1. ordered In0.25Al0.75P in P-43m, #215, In-site Mo, chemically ordered alloy: r²SCAN (remark: this charge state isn't settled) Bader charge of the Mo atom (defect charge 0) 1.01 e